Q: What does HSE06 give for a P$_{\mathrm{N}}$ center in wurtzite aluminum nitride (μ$_{tot}$(q = +3) = 1 μB, μ$_{tot}$(q = +2) = 0 μB) (remark: the same atoms are lower as another defect; such barriers missed their lab check, and real ones can be far lower)?
A: The classical capture barrier from the configuration-coordinate curves (hole capture at charge +2) is 0.09 eV and the Marcus capture barrier (hole capture at charge +2) is 0.09 eV.

Q: What does r2SCAN give for Mg on Si's site next to Mg on Si's site in 4H-SiC in P63mc (on the hexagonal site of Si and the quasi-cubic site of Si, net spin 2 μB at charge 0 and 3 μB at charge -1, in a metastable form at charge 0) (remark: may be a broken-symmetry spin state; the spin is unsure; such barriers missed their lab check, and real ones can be far lower)?
A: The classical capture barrier from the configuration-coordinate curves (hole capture at charge -1) is 0.08 eV and the Marcus capture barrier (hole capture at charge -1) is 0.04 eV.

Task: estimate the HISS result for a Pd$_{\mathrm{Ti}}$ center in rutile titanium dioxide (μ$_{tot}$(q = +2) = 2 μB, μ$_{tot}$(q = +1) = 1 μB) (remark: the same atoms are lower as another defect; depends on the cell's size; the host also self-traps holes; from an extrapolated curve; such barriers missed their lab check, and real ones can be far lower).
Answer: classical capture barrier from the configuration-coordinate curves (hole capture at charge +1) 0.04 eV and Marcus capture barrier (hole capture at charge +1) 0.03 eV

Task: estimate the HSE06 result for the V$_{\mathrm{O}}$–Mg$_{\mathrm{Zn}}$ complex in wurtzite zinc oxide in No. 186 (μ$_{tot}$(q = +1) = 1 μB, μ$_{tot}$(q = 0) = 0 μB) (remark: one charge is never the lowest (negative U); the pair isn't bound at some charges; such barriers missed their lab check, and real ones can be far lower).
Answer: classical capture barrier from the configuration-coordinate curves (electron capture at charge +1) 0.00 eV, Marcus capture barrier (electron capture at charge +1) 0.00 eV and Marcus capture barrier (hole capture at charge 0) 0.04 eV

Q: What does HSE06 give for the H$_{\mathrm{i}}$–C$_{\mathrm{O}}$ complex in c-indium oxide (μ$_{tot}$(q = 0) = 1 μB, μ$_{tot}$(q = -1) = 0 μB) (remark: one charge is never the lowest (negative U); the carrier changes its orbital on the way; such barriers missed their lab check, and real ones can be far lower)?
A: The classical capture barrier from the configuration-coordinate curves (electron capture at charge 0) is 0.13 eV and the Marcus capture barrier (electron capture at charge 0) is 0.08 eV.

Q: What does DD-r2SCAN give for a Sb$_{\mathrm{La}}$ center in hexagonal lanthanum oxide (μ$_{tot}$(q = 0) = 0 μB, μ$_{tot}$(q = -1) = 1 μB) (remark: one charge is never the lowest (negative U); the host also self-traps holes; such barriers missed their lab check, and real ones can be far lower)?
A: The classical capture barrier from the configuration-coordinate curves (hole capture at charge -1) is 2.25 eV.

Q: What does DD-r2SCAN give for the C$_{\mathrm{N}}$–B$_{\mathrm{Si}}$ complex in β-silicon nitride in No. 176 (at the N site with 3 Si neighbors (average distance 1.73 Å), spin moment 0 μB in the +2 charge state and 1 μB in the +1 charge state) (remark: such barriers missed their lab check, and real ones can be far lower)?
A: The classical capture barrier from the configuration-coordinate curves (hole capture at charge +1) is 0.14 eV.

Task: estimate the HSE06 result for the V$_{\mathrm{Ga}}$–Zn$_{\mathrm{Ga}}$ complex in wurtzite gallium nitride in No. 186 (total magnetic moment 0 μB for q = 0 and 1 μB for q = -1, metastable configuration at q = -1) (remark: the same atoms are lower as another defect; such barriers missed their lab check, and real ones can be far lower).
Answer: classical capture barrier from the configuration-coordinate curves (electron capture at charge 0) 0.01 eV, Marcus capture barrier (electron capture at charge 0) 0.01 eV, classical capture barrier from the configuration-coordinate curves (hole capture at charge -1) 0.45 eV and Marcus capture barrier (hole capture at charge -1) 0.28 eV

Task: estimate the r2SCAN result for Al on Ga's site next to a vacancy of O in β-Ga2O3 in C2/m (on the O site with 3 Ga neighbours at a mean 1.91 Å and the Ga site with 6 O neighbours at a mean 2.00 Å, net spin 1 μB at charge +1 and 0 μB at charge 0, in a metastable form at charge 0) (remark: one charge is never the lowest (negative U); the pair isn't bound at some charges; the host also self-traps holes; from an extrapolated curve; such barriers missed their lab check, and real ones can be far lower).
Answer: classical capture barrier from the configuration-coordinate curves (hole capture at charge 0) 0.03 eV

Task: estimate the HISS result for a P$_{\mathrm{O}}$ center in cassiterite (tin dioxide) (μ$_{tot}$(q = +4) = 1 μB, μ$_{tot}$(q = +3) = 0 μB) (remark: it has rearranged away from the named sites; one charge is never the lowest (negative U); the same atoms are lower as another defect; an unsure charge correction; from an extrapolated curve; such barriers missed their lab check, and real ones can be far lower).
Answer: classical capture barrier from the configuration-coordinate curves (electron capture at charge +4) 0.01 eV, Marcus capture barrier (electron capture at charge +4) 0.00 eV and Marcus capture barrier (hole capture at charge +3) 2.02 eV

Q: What does HSE06 give for the Cu$_{\mathrm{i}}$–B$_{\mathrm{Si}}$ complex in alpha-quartz silica in No. 154 (total magnetic moment 1 μB for q = -1 and 0 μB for q = -2, metastable configuration at q = -2) (remark: one charge is never the lowest (negative U); such barriers missed their lab check, and real ones can be far lower)?
A: The classical capture barrier from the configuration-coordinate curves (electron capture at charge -1) is 0.01 eV and the Marcus capture barrier (electron capture at charge -1) is 0.01 eV.

Q: What does DD-r2SCAN give for a Cl$_{\mathrm{O}}$ center in baddeleyite (zirconia) (at the O site with 3 Zr neighbors (average distance 2.09 Å), spin moment 0 μB in the +1 charge state and 1 μB in the 0 charge state) (remark: from an extrapolated curve; such barriers missed their lab check, and real ones can be far lower)?
A: The classical capture barrier from the configuration-coordinate curves (electron capture at charge +1) is 0.00 eV and the Marcus capture barrier (electron capture at charge +1) is 0.00 eV.

Q: What does HISS give for the V$_{\mathrm{O}}$–Sc$_{\mathrm{Hf}}$ complex in ordered Hf$_{0.5}$Zr$_{0.5}$O$_{2}$ in No. 7 (at an O site coordinated by 2 Hf and 2 Zr (mean distance 2.19 Å), magnetic moment 1 μB in charge state -2 and 0 μB in charge state -3, metastable configuration in charge state -3) (remark: the pair isn't bound at some charges; such barriers missed their lab check, and real ones can be far lower)?
A: The classical capture barrier from the configuration-coordinate curves (electron capture at charge -2) is 0.11 eV and the Marcus capture barrier (electron capture at charge -2) is 0.11 eV.

Task: estimate the DD-r2SCAN result for a N$_{\mathrm{O}}$ center in sapphire (alumina) (μ$_{tot}$(q = +1) = 0 μB, μ$_{tot}$(q = 0) = 1 μB) (remark: the spin is unsure; a lower electronic state was found; one vibration describes it poorly; such barriers missed their lab check, and real ones can be far lower).
Answer: classical capture barrier from the configuration-coordinate curves (hole capture at charge 0) 0.01 eV

Task: estimate the HSE06 result for a vacancy of N in BN in F-43m (net spin 0 μB at charge +1 and 1 μB at charge 0) (remark: the carrier changes its orbital on the way; from an extrapolated curve; such barriers missed their lab check, and real ones can be far lower).
Answer: classical capture barrier from the configuration-coordinate curves (electron capture at charge +1) 0.05 eV

Q: What does DD-r2SCAN give for Sb on Y's site in cubic Y2O3 in Ia-3 (on the Y site with 6 O neighbours at a mean 2.28 Å, net spin 1 μB at charge +1 and 0 μB at charge 0) (remark: one charge is never the lowest (negative U); such barriers missed their lab check, and real ones can be far lower)?
A: The classical capture barrier from the configuration-coordinate curves (electron capture at charge +1) is 0.88 eV and the Marcus capture barrier (electron capture at charge +1) is 0.63 eV.

Q: What does HISS give for Ti on Hf's site next to interstitial N in monoclinic HfO2 in P21/c (net spin 0 μB at charge +1 and 1 μB at charge 0, in a metastable form at charge +1) (remark: a lower electronic state was found; one charge is never the lowest (negative U); the host also self-traps holes; such barriers missed their lab check, and real ones can be far lower)?
A: The classical capture barrier from the configuration-coordinate curves (hole capture at charge 0) is 0.10 eV and the Marcus capture barrier (hole capture at charge 0) is 0.09 eV.

Q: What does HSE06 give for a N$_{\mathrm{i}}$ center in cubic gallium arsenide (μ$_{tot}$(q = 0) = 1 μB, μ$_{tot}$(q = -1) = 0 μB) (remark: such barriers missed their lab check, and real ones can be far lower)?
A: The classical capture barrier from the configuration-coordinate curves (electron capture at charge 0) is 0.00 eV, the Marcus capture barrier (electron capture at charge 0) is 0.00 eV and the Marcus capture barrier (hole capture at charge -1) is 0.15 eV.

Q: What does DD-r2SCAN give for the F$_{\mathrm{i}}$–Si$_{\mathrm{Ga}}$ complex in IGZO in No. 10 (cation-ordered structure, total magnetic moment 1 μB for q = +1 and 0 μB for q = 0, metastable configuration at q = 0) (remark: the same atoms are lower as another defect; one vibration describes it poorly; the carrier changes its orbital on the way; such barriers missed their lab check, and real ones can be far lower)?
A: The classical capture barrier from the configuration-coordinate curves (electron capture at charge +1) is 0.18 eV, the Marcus capture barrier (electron capture at charge +1) is 0.17 eV and the Marcus capture barrier (hole capture at charge 0) is 0.02 eV.

Q: What does DD-r2SCAN give for the Cu$_{\mathrm{i}}$–Sn$_{\mathrm{Si}}$ complex in diamond cubic silicon in No. 227 (μ$_{tot}$(q = +1) = 0 μB, μ$_{tot}$(q = 0) = 1 μB) (remark: from an extrapolated curve; such barriers missed their lab check, and real ones can be far lower)?
A: The classical capture barrier from the configuration-coordinate curves (electron capture at charge +1) is 1.04 eV.

Q: What does DD-r2SCAN give for a N$_{\mathrm{O}}$ center in cuprite (cuprous oxide) (μ$_{tot}$(q = 0) = 1 μB, μ$_{tot}$(q = -1) = 0 μB) (remark: from an extrapolated curve; such barriers missed their lab check, and real ones can be far lower)?
A: The classical capture barrier from the configuration-coordinate curves (hole capture at charge -1) is 1.63 eV.